[r²SCAN+rVV10] Li+Zr co-substituted GaN in the zinc blende structure (cation site fractions: Li 12.5%, Zr 25%), fully relaxed Ga30Zr12Li6N48 supercell, one special quasi-random structure: CN_eff(Ga) = 3.8, average bond distance of Ga to its bonded neighbors = 1.953 Å, CN_eff(Li) = 3.7, average bond distance of Li to its bonded neighbors = 2.058 Å, CN_eff(Zr) = 3.9, average bond distance of Zr to its bonded neighbors = 2.061 Å
[PBE0-D3(BJ) on r²SCAN+rVV10 geometries] La2Si2O7 in non-crystalline form, reaction La-O + CH3OH → La-OCH3 + H-O of one molecule with one La-O bond, average of 2 typical bonds (remark: barely checked against measurements; a learned potential made the glass; probably about 0.2 eV too low, to judge by coupled cluster on molecules; the search is unsure in glasses with a metal; the molecule may have easier ways to react): energy of the transition state with respect to the separated reactants (free molecule and glass) = 1.70 eV
[rev-vdW-DF2] adlayer of iPr-dad on Ni/Si-terminated NiSi(010) (axes b < a < c), 1.73 nm² cell, iPr-dad: 1,4-diisopropyl-1,4-diazabutadiene: Φ at 1.2 adsorbates per nm² = 3.65 eV, Δq_Bader per adsorbate (mean, negative for electron gain) at 1.2 nm⁻² = -1.89 e, Φ at 1.7 adsorbates per nm² = 3.43 eV, Δq_Bader per adsorbate (mean, negative for electron gain) at 1.7 nm⁻² = -2.01 e, Φ at 2.3 adsorbates per nm² = 3.35 eV, Δq_Bader per adsorbate (mean, negative for electron gain) at 2.3 nm⁻² = -1.70 e
[r²SCAN+rVV10//rev-vdW-DF2] COOH adsorbed on Rh(111) precovered with 1.3 acac per nm², 1.57 nm² cell, acac: acetylacetonate (remark: the same calculation in rev-vdW-DF2 missed its lab check on clean surfaces; the slab's lower magnetic state isn't used; the clean surface's cell may differ in width): ΔE_ads relative to the clean surface (positive = weaker adsorption) = -0.22 eV
[B3LYP-D4/C-PCM] the third transition state in the aqueous cleavage of the Ge-Ge bond of Ge(OH)F2-GeH3 (a cluster model of germanium) by HF2⁻, 3 further explicit waters, etchant at 1 mol/L, associative path; at this point: Ge-Ge breaks and H transfer: Ge–Ge(leaving group) distance = 3.937 Å, imaginary frequency (absolute value) = 58 1/cm
[LAK ΔSCF on r²SCAN geometries] TaN(001)/amorphous Al2O3/TaN(001) with an excess of 4.8 O atoms nm⁻², Ta atom (bonded to 5 N at 2.06 to 2.32 Å and 1 F at 2.21 Å; bonded to the added F; in the electrode's outer plane) at F on O's site (2.1 Å into the amorphous Al2O3 from the electrode's outer plane) in a stack (remark: atoms' shifts narrowly missed their lab check; one small model of the interface; the stack has a lower, rebuilt form): ΔE_B(Ta 4f) relative to the same atom in the defect-free system = -0.24 eV
[DFT-r2SCAN] 4H-SiC, boron–boron complex (B_Si–B_Si), 4H polytype, charge 0, C1 symmetry, local vibrational mode: the 4th highest of 4, mostly of atoms other than the defect's B and B, in a phonon gap (remark: its lab check passed, but had no case like this): isotopic shift of the harmonic frequency on replacing both ¹¹B atoms of the defect with ¹⁰B = 2.5 1/cm
[optB88-vdW//rev-vdW-DF2] AlH(CH3) adsorbed on Al-terminated RuAl(100) precovered with 2.5 Me-amd per nm², 1.61 nm² cell, Me-amd: N,N'-dimethylacetamidinate (remark: the same calculation in rev-vdW-DF2 missed its lab check on clean surfaces): E_f relative to Al(s) and CH4(g) = -0.06 eV
[HSE06 on r²SCAN geometries] amorphous Ga-Zn oxide (Ga:Zn = 1:1), Ga atom (bonded to 4 O; 3.60 Å from the defect) at interstitial H (charge -1; as a hydroxyl; nearest metals Zn at 2.4 Å, Zn at 2.5 Å, Ga at 2.6 Å, Ga at 2.8 Å and Zn at 3.0 Å) (remark: such values missed their lab check; a learned potential made the glass; metals trap two of the electrons; includes a lasting rearrangement of the glass): NQCC C_Q for Ga-71 = -17.0 MHz
[r²SCAN+rVV10] SnF4 surface with (001) orientation, reaction Sn* + 4 F* + CO(g) → Sn vacancy + SnF4(CO)(g) at a top Sn atom (originally bonded to 6 F), surface area of 1.65 nm² per cell (remark: not checked against measurements): overall reaction energy, normalised to the number of atoms removed = 4.21 eV
[r²SCAN+rVV10] amorphous TiSi2O6, one CH4 molecule, at one cell's bottleneck, in a ring of 1 Ti, 5 Si and 6 O atoms, centred 1.81 Å from the nearest atom of the undisturbed glass, closest contact H to O 2.07 Å, at the transition state (remark: a learned potential made the glass): harmonic wavenumber ν̃ of the 7th highest guest mode in a rigid glass matrix = 1380 1/cm, harmonic wavenumber ν̃ of the 8th highest guest mode in a rigid glass matrix = 1370 1/cm, harmonic wavenumber ν̃ of the 9th highest guest mode in a rigid glass matrix = 1330 1/cm, harmonic wavenumber ν̃ of the 10th highest guest mode in a rigid glass matrix = 560 1/cm, harmonic wavenumber ν̃ of the 11th highest guest mode in a rigid glass matrix = 530 1/cm, harmonic wavenumber ν̃ of the 12th highest guest mode in a rigid glass matrix = 480 1/cm
[PBE0-D3(BJ)/SMD//B3LYP-D4] aqueous cleavage of the Si-O bond of Si(CH3)(OH)2-OSiH3 (a cluster model of a low-k organosilicate) by water (helped by acetic acid), 3 additional explicit H₂O, etchant at 1 mol L⁻¹, associative reaction path (remark: this method missed its lab check): ΔG‡ at 25 °C (maximum rise in G from the reactants or any prior minimum) = 87.8 kJ/mol, log10 of the Eyring rate constant per bond (s⁻¹) at 25 °C and 1 M etchant = -2.6
[HSE06-D3(BJ)//r²SCAN+rVV10 with a ωB97M-V cluster correction] β-Si3N4(0001) slab capped with 6.0 OH/nm² and 6.0 NH/nm², etch step (*N)2Si(OH)2 + H2O(g) → (*N)Si(OH)3 + *NH (H2O breaking the Si-N back bond; once the site has reacted with 1 H2O; the site also has a dative bond to *NH2), simulation cell of 1.50 nm² (remark: not checked against measurements; includes the relief of any strain from the step before; other bonds change too; the surface is metastable, as it has a lower form): energy of the product state with respect to the non-interacting reactants = -1.59 eV
[transition-state theory on RPBE with PBEsol's prefactor] single magnesium adatom at a close-packed step of Nb(110) (remark: the same calculation in r2SCAN+rVV10 missed its lab check on barriers; the slab's magnetism may be an artefact): Γ_hop per path on the terrace at 25 °C = 8e+10 s⁻¹
[rev-vdW-DF2//r²SCAN+rVV10] dicobalt hexacarbonyl tert-butylacetylene adsorbed on GaN(0001), with OH on three in four of the top Ga atoms and H2O on the rest, associative (non-dissociative) adsorption at 0.95 nm⁻² (remark: not checked against measurements; the slab has an unscreened polarization field; the surface is metastable, as it has a lower form): ΔE_ads (negative means binding) = -0.79 eV
[harmonic transition-state theory on r²SCAN+rVV10//rev-vdW-DF2] elementary step SiBr(CH3)2* + * → SiBrCH3* + CH3* on W(110) (remark: the same calculation in rev-vdW-DF2 missed its lab check on barriers): log₁₀ of the forward rate constant k_f (s⁻¹) at 200 °C = 7.4, log₁₀ of the forward rate constant k_f (s⁻¹) at 300 °C = 8.2, log₁₀ of the forward rate constant k_f (s⁻¹) at 400 °C = 8.7, log10(k_rev/s⁻¹) at 300 °C, per site at unit coverages = 9.7
[LAK on r²SCAN geometries] GaN (P63mc) with Mn on 2.78% of the Ga sites (1.2×10²¹ cm⁻³), periodic array of neutral dopants, at the undoped r2SCAN lattice, site symmetry 3m, no spin-orbit coupling (remark: not checked against measurements): calculated average energy of the spin-majority Mn d gap state, referenced to the valence-band maximum = 1.07 eV, calculated low-energy edge of the majority-spin manganese d level in the forbidden gap, referenced to the valence band top = 0.85 eV, calculated upper edge of the majority-spin manganese d level in the band gap above the valence-band maximum = 1.34 eV, filling fraction of the majority-spin Mn d state in the bandgap = 67 %, share on Mn of the majority-spin Mn d level in the gap = 54 %
[r²SCAN+rVV10//rev-vdW-DF2] C2H4 adsorbed on Al-terminated Ni2Al3(10-11) (remark: the same calculation in rev-vdW-DF2 missed its lab check): binding energy to the surface (negative if bound) = -1.77 eV, energy of formation from CH4(g) and H2(g) = 0.85 eV
[DFT-PBEsol] adsorbed Co monomer on I-modified Cu(111) (¼ ML I) (remark: not checked against measurements; the added element's arrangement is assumed): E_a for hopping along the fast-diffusion direction = 0.278 eV
[rev-vdW-DF2] pristine (110) face of RuO2, ordered monolayer of the carboxylic acid C13H26O2 (R-COOH → RCOO* + H*, R = dodecyl, H* on a surface anion), areal density 5.1 nm⁻², 2-molecule supercell (remark: not checked against measurements; r2SCAN+rVV10's magnetism here may be an artefact): work function Φ of the uncoated substrate = 5.69 eV
[r²SCAN with a full core hole] amorphous In-Ga-Zn oxide (In:Ga:Zn = 1:1:2), O atom (neighbours Ga at 1.97 Å (which has 4 O), Ga at 1.98 Å (4 O), Zn at 1.99 Å (4 O), In at 2.31 Å (5 O); 1.99 Å from the defect) at an O vacancy (charge +2; the missing O was bonded to 1 Ga and 3 Zn; nearest metals Zn at 1.7 Å, Zn at 2.4 Å, Ga at 2.4 Å, Zn at 3.0 Å and Ga at 3.3 Å), 1 eV broadening, energy scale calibrated to ZnO's measured peak (remark: such values missed their lab check; a learned potential made the glass; includes a lasting rearrangement of the glass): O K-edge onset energy (σ = 0.25 Mb) = 532.05 eV, O K-edge XAS centroid (528–548 eV) = 538.84 eV, energy of the 1st of 4 peaks in the oxygen K-edge X-ray absorption spectrum = 533.4 eV, position of the 2nd of 4 oxygen K-edge absorption peaks = 538.2 eV, energy position of peak 3 of 4 in the O K-edge absorption spectrum = 541.9 eV, O K-edge XANES peak energy (peak 4 of 4) = 545.4 eV
[DFT-HSE06] Nb on Te's site in free-standing monolayer 2H-MoTe2 (remark: not checked against measurements): ΔH_f of the neutral defect vs. bcc Nb and solid Te = 3.10 eV
[ωB97M-V//r²SCAN+rVV10] adsorbate-free InP(001) in the 2×4 mixed-dimer structure, neutral B atom on In's site, A = 2.77 nm² per surface cell (remark: r2SCAN+rVV10 missed its lab check): ΔE_seg from layer 6 to the surface layer, negative when the atom prefers the surface layer = 0.37 eV, segregation energy from the sixth atomic layer to the second atomic layer (a fourfold site next to two cations) (negative if favourable) = 0.27 eV, segregation energy from the sixth atomic layer to the second atomic layer (a threefold site next to one cation) (negative if favourable) = 0.14 eV, E(layer 4) − E(layer 6) = -0.37 eV
[r²SCAN-D4//ωB97X-D3(BJ)] removal of NiPr2 from gaseous VCl3(NiPr2) to leave VCl3 (remark: not checked against measurements): bond dissociation energy at 0 K = 2.98 eV
[DFT-PBEsol] H/Ge(110) (H-capped everywhere but the reacting site), band of the umbrella of CH3 bonded to Si (one mode per cell) at the reacting site after the step SiH3CH3(g) → SiH2CH3* + H* (at two bonded surface atoms (bare Ge and bare Ge)), in-plane cell area of 1.4 nm² (remark: not checked against measurements; the product may have lower forms): per-cell infrared absorption intensity for light polarized normal to the surface = 4.2 km/mol
[DFT-r2SCAN] P42/nmc-phase Hf0.75Zr0.25O2 whose cation sites are 12.5% Y and whose O sites are 3.12% vacant, the vacancies compensating the dopant, fully relaxed Hf21Zr7Y4O62 supercell, one special quasi-random structure (remark: not checked against measurements; the tetragonal cell is distorted, and is tetragonal only on average): ε_∞ (mean) = 4.69
[LAK on r²SCAN geometries] non-crystalline In-Zn oxide of metal composition In:Zn = 1:1, O atom (bonded to 2 In and 2 Zn; 2.69 Å from the defect) at interstitial H (charge -1; as H on metal; nearest metals Zn at 1.6 Å, In at 2.0 Å, Zn at 2.4 Å, Zn at 2.7 Å and Zn at 3.1 Å) (remark: such values missed their lab check; a learned potential made the glass; usually not the lowest form at this charge; includes a lasting rearrangement of the glass): oxygen-17 quadrupolar coupling C_Q = 0.67 MHz
[binary-encounter-Bethe (BEB) theory on G0W0 levels//ωB97X-D3(BJ)] gaseous HfCl3(OH), name: trichloro(hydroxo)hafnium (remark: not checked against measurements): total electron-impact ionization cross section at the peak = 15.9 Å², electron energy at the ionization cross section maximum = 72 eV
[LAK on r²SCAN geometries] non-crystalline Ga-Zn oxide of metal composition Ga:Zn = 1:2, Ga atom (bonded to 4 O; 3.24 Å from the defect) at interstitial H (charge -1; as H on metal; nearest metals Ga at 1.6 Å, Zn at 2.9 Å, Zn at 3.1 Å, Ga at 3.2 Å and Zn at 3.4 Å) (remark: such values missed their lab check; a learned potential made the glass; usually not the lowest form at this charge): NQCC C_Q for Ga-71 = -17.9 MHz
[DFT-r2SCAN] Ti5Si3 (P63/mcm), He at a vacancy trap on the Si sublattice, nearest neighbors of He: 2 Ti (remark: rough, from a coarse k-mesh): relaxation volume = -0.5 Å^3
[DFT-r2SCAN] W substituting for Al at the Σ9 (221)[1-10] symmetric tilt grain boundary in CsCl-type NiAl, one solute atom per 0.74 nm² (remark: not checked against measurements; the cut leaves faces that lie above the crystal's plain ones): solute-induced change in the work of separation per solute atom in the Rice-Wang model, lowest-energy site on either fracture surface (negative = embrittling) = 0.10 eV, ΔW_sep per unit area with the solute on its preferred fracture surface, at the most stable site = 0.02 J m⁻², solute segregation energy to the free surface of NiAl, substitutional bulk reference, most favourable site on either fracture surface (negative favours segregation) = -0.69 eV
[PBEsol on HSE06 geometries] zincblende BN, vacancy–carbon complex (V_B–C_B), charge -1, spin 1/2, about Cs symmetry, nucleus: B with 4 N at 1.52 to 1.59 Å, 1.52 Å from the atom with the most spin, mean of 2 alike: isotropic hyperfine parameter a for ¹¹B = -10.7 MHz, A_dip(¹¹B) (A∥ = A_iso + 2A_dip) = 2.19 MHz, nuclear quadrupole coupling constant of ¹¹B = 0.51 MHz, N↑ − N↓ in the atom's Voronoi cell = 0.001 electrons